Computed values

With r²SCAN+rVV10, we obtain for the reaction SiH2Cl2(g) → SiHCl2* + H* (dissociative adsorption; SiHCl2 goes to the C atom and H to the Si atom) at the two atoms of one dimer (bare Si and bare C) on 2×1 reconstruction of the clean Si(001) surface (surface cell area 2.36 nm²) a length of the new Si-C bond in the product of 1.85 Å and a length of the new H-Si bond in the product of 1.49 Å. With r²SCAN+rVV10, we obtain for the etch step (*O)SiF3 + CF2(g) → SiF3-CF2-*O (CF2 inserting into the Si-O back bond; once the site has reacted with 2 HF) on fluorine-covered α-cristobalite SiO2(101) at 4.9 F atoms/nm² (1.63 nm² supercell) a length of the new Si-C bond in the product of 1.91 Å and a length of the new O-C bond in the product of 1.37 Å.